Simulation summary

Within r²SCAN+rVV10, an O atom (bonded to H and C, and to 2 Mo of the surface) of intact adsorbed hexafluoroacetylacetone (enol) on pristine molybdenum (110) substrate (θ = 0.89 nm⁻²) is found to have a bond length O-H of 0.98 Å, a bond length O-C of 1.46 Å, a shortest bond length O-Mo (to the surface) of 2.31 Å, a longest bond length O-Mo (to the surface) of 2.56 Å and a height above the adsorbate-free surface's top heavy atom of 2.0 Å.
Within r²SCAN+rVV10, an O atom (bonded to H and C) of gaseous 1-dimethylamino-2-propanol (Hdmap) (isolated molecule) is found to have a bond length O-H of 0.97 Å and a bond length O-C of 1.42 Å.
Within r²SCAN+rVV10, a surface O atom (bonded to H and 2 Al, and to Zr of the adsorbate; level with the adsorbate-free surface's top heavy atom) beside the adsorbed product of the step O-H* + O-Zr(NMe2)3* → (O)2Zr(NMe2)2* + HNMe2 (earlier: Zr(NMe2)4 binds at O-H and loses NMe2 as HNMe2) on hydroxylated α-Al2O3(0001) surface with 15.3 bridging OH groups per nm² (θ = 0.73 nm⁻²) (remark: the product may have lower forms) is found to have a bond length O-H of 0.97 Å, a shortest bond length O-Al of 1.87 Å, a longest bond length O-Al of 2.00 Å and a bond length O-Zr (to the adsorbate) of 2.34 Å.
A surface O atom (bonded to H and Si, and to Al of the adsorbate; donating an H bond to O; 0.1 Å below the adsorbate-free surface's top heavy atom) beside the adsorbed product of the step Al-O-H* + Hf(NMe2)4 → Al-O-Hf(NMe2)3* + HNMe2 (earlier: AlMe3 monomer binds at O-H and loses Me as CH4, then H2O replaces the grafted group's Me with OH, releasing CH4 (twice)) on (101) face of alpha-cristobalite SiO2 carrying 4.9 hydroxyls per square nanometre as single silanols (θ = 0.61 nm⁻²) was studied in r²SCAN+rVV10 (remark: the product may have lower forms), where its bond length O-H equals 0.99 Å, its bond length O-Si equals 1.70 Å, its bond length O-Al (to the adsorbate) equals 1.92 Å and its hydrogen-bond length from H to its acceptor (donated to O) equals 2.08 Å.
Within r²SCAN+rVV10, an O atom (in OH; bonded to H, and to 3 Ru of the surface) of reacted atomic O (turned into OH (with H from the slab, on Ru)) on Ru(0001) with 1 ML of H in fcc sites (θ = 0.99 nm⁻²) (remark: other products may be lower) is found to have a bond length O-H of 0.96 Å, a bond length O-Ru (to the surface) of 2.15 Å and a height above the adsorbate-free surface's top heavy atom of 1.5 Å.
Within r²SCAN+rVV10, an O atom (bonded to H and C, and to Zn of the surface; accepting an H bond from O, donating an H bond to O) of intact adsorbed EtOH on hydroxylated wurtzite ZnO(0001) (5.6 bridging OH/nm²) (θ = 0.92 nm⁻²) (remark: the slab has an unscreened polarization field; at best metastable, as a reacted form is lower; a bond of the surface opens) is found to have a bond length O-H of 1.11 Å, a bond length O-C of 1.43 Å, a bond length O-Zn (to the surface) of 2.05 Å, a hydrogen-bond length from H to its acceptor (accepted from O) of 2.02 Å, a hydrogen-bond length from H to its acceptor (donated to O) of 1.33 Å and a height above the adsorbate-free surface's top heavy atom of 0.7 Å.
Within r²SCAN+rVV10, a surface O atom (bonded to H and Ga; accepting 2 H bonds from O, donating an H bond to O; 0.2 Å below the surface's top heavy atom; one of 6 alike) of hydroxylated β-Ga2O3(010) (5.8 terminal OH/nm², 5.8 bridging OH/nm²) is found to have a bond length O-H of 0.97 Å, a bond length O-Ga of 1.81 Å, a shortest hydrogen-bond length from H to its acceptor (accepted from O) of 1.87 Å and a hydrogen-bond length from H to its acceptor (donated to O) of 1.91 Å.
A surface O atom (bonded to H and Al, and to Hf of the adsorbate; donating an H bond to O; level with the adsorbate-free surface's top heavy atom) beside the adsorbed product of the step O-H* + HfCl4 → O-HfCl3* + HCl on AlN(10-10) slab with each top Al terminated by a single OH and each top N by a single H (θ = 1.08 nm⁻²) was studied in r²SCAN+rVV10 (remark: the surface is metastable, as it has a lower form; the product may have lower forms), where its bond length O-H equals 0.98 Å, its bond length O-Al equals 1.77 Å, its bond length O-Hf (to the adsorbate) equals 2.26 Å and its hydrogen-bond length from H to its acceptor (donated to O) equals 1.98 Å.